Calculated properties

HSE06 predicts that the (101) surface of FeAuZn (P4/nmm) (11.3 Å film) has a work function of 4.18 eV.

GGA-PBEsol gives a (010)-oriented surface of orthorhombic HfZr3NbN5 (Imm2, No. 44) (thickness t = 9.0 Å) a work function of 2.43 eV.

GGA-PBEsol predicts that the (101) surface of Zr5Al3 (I4/mcm) (7.2 Å film) has a work function of 3.81 eV. As measured, Zr5Al3 (phase not stated) has a work function of 3 eV (1550 K, approximate).

BLYP predicts that a (10-10)-oriented surface of hexagonal HfCoAl (P-62m, No. 189) (thickness t = 11.8 Å) has a work function of 3.69 eV.

HSE06 predicts that the (10-10) surface of Ta4Nb5 (P-3m1) (8.0 Å film) has a work function of 3.84 eV.

r²SCAN predicts that a (10-10)-oriented surface of trigonal NbMo2 (P-3m1, No. 164) (thickness t = 15.5 Å) has a work function of 3.88 eV.

optB88-vdW gives a (110) film of Sr2Ni3 (about 9 Å thick) a work function of 2.92 eV.

r²SCAN predicts that a (110)-oriented surface of tetragonal YAg2Al2 (P4/nmm, No. 129) (thickness t = 6.4 Å) has a work function of 3.94 eV.

GGA-PBEsol predicts that the (001) surface of Sc5S2 (C2/c) (15.5 Å film) has a work function of 3.36 eV.

r²SCAN gives a (100)-oriented surface of tetragonal Pt2PdNi6 (P42/mnm, No. 136) (thickness t = 11.5 Å) a work function of 4.61 eV.

GGA-PBEsol gives a (100)-oriented surface of tetragonal Ag2CuInSe4 (I-42m, No. 121) (thickness t = 10.7 Å) a work function of 5.36 eV.

optB88-vdW gives a (100)-oriented surface of tetragonal HfAg3 (P4/nmm, No. 129) (thickness t = 9.6 Å) a work function of 3.67 eV.

WC gives a (100) film of Ag8Cu (~9 Å slab cut parallel to {731} of the cubic parent structure, with Au occupying the outermost Ag sites) a work function of 4.42 eV.

r²SCAN+D3(BJ)-ATM predicts that a (0001)-oriented surface of trigonal Ca2Ag6Zn (P-3m1, No. 164) (thickness t = 12.1 Å) has a work function of 4.04 eV.

GGA-PBEsol gives a (001)-oriented surface of tetragonal NiPt (I41/amd, No. 141) (thickness t = 9.5 Å) a work function of 5.48 eV.

r²SCAN gives a sheet of Sn3CuO4 (remark: doubtful) a work function of 4.74 eV.